{"formula": "AgNiP4O12", "sg": "No. 15", "xc": "r2SCAN+U", "atomic volume [Å^3/atom]": 12.4}
{"formula": "La2FeN2", "sg": "No. 139", "xc": "r2SCAN", "atomic volume [Å^3/atom]": 17.6}